compound	symmetry	system	functional	electronic DOS in a window of about ±0.2 eV centered on the Fermi energy [states/eV per atom]
Ag	R-3m	(11-20) surface, 7.1 Å film	LDA (VWN)	0.273